TiBaO3(001) (P4mm, No. 99), tetragonal perovskite structure, 16.5 Å slab, with a stepped cut in a cell of 7.94 × 7.94 Å, on one of the slab's two faces, for the O atom 0.02 Å below the outermost atom; r²SCAN (remark: in r2SCAN the structure is unstable, or nearly so, even before it's strained; may depend on the slab's thickness); Bader charge -1.21 e; shortest O-Ti distance 1.771 Å
TiSrO3(110) (Pm-3m, No. 221), cubic perovskite, 16.6 Å slab, stepped surface, 5.52 × 7.81 Å surface cell, O atom 1.01 Å below the outermost atom; r²SCAN (remark: in r2SCAN the structure is unstable, or nearly so, even before it's strained; may depend on the slab's thickness); Bader charge -1.33 e; shortest O-Ti distance 1.973 Å